Simulation summary

When EtCOOH adsorbed on amorphous SiO2 with 2.1 OSiMe3 and 2.1 OH per nm² (coverage 0.69 per nm², intact) is calculated with RPBE-D3//r²SCAN+rVV10 (remark: not checked against measurements; distant slab atoms move, so it may depend on the cell's size; one small patch, and a learned potential made the glass; the surface is metastable, as it has a lower form; at best metastable, as a reacted form is lower in r2SCAN+rVV10), the adsorption energy (negative if bound) is -0.63 eV.